DFT results

LAK on r²SCAN geometries predicts that an O atom (bonded to 2 In and 2 Ga; to 2 In and 1 Ga without the defect; 3.45 Å from the defect) at an O vacancy (charge +2; the missing O was bonded to 2 Ga and 1 Zn; nearest metals Ga at 1.9 Å, Ga at 2.0 Å, Zn at 2.7 Å, Zn at 2.8 Å and Zn at 3.2 Å) in a-InGaZnO$_{4}$ model prepared by cooling at 3 K/ps (remark: such values missed their lab check; a learned potential made the glass) has a quadrupole coupling C_Q of ¹⁷O of -2.26 MHz.